compound & symmetry & case & theory & remark & result \\
\hline
ZrGeTeSe3 & Cmc2_1, no. 36 & - & r2SCAN+rVV10 & without LO-TO splitting & maximum zone-center phonon frequency (no LO-TO splitting) 275 cm⁻¹ \\
Ba3MgPt2O9 & P6_3/mmc, no. 194 & - & r2SCAN & may be too low, without LO-TO splitting & phonon cutoff frequency 722 cm⁻¹ \\
Ta2O5 & Cm, no. 8 & at 600 kelvin & r2SCAN & - & 50% quantile of the κL-weighted phonon frequency distribution for a 100 nm grain size 62 cm⁻¹; 90% quantile of the κL-weighted phonon frequency distribution for a 100 nm grain size 566 cm⁻¹ \\
CoSnO3 & R3c, no. 161 & - & r2SCAN+U and PBEsol+U & - & low-frequency dielectric constant 12.9 \\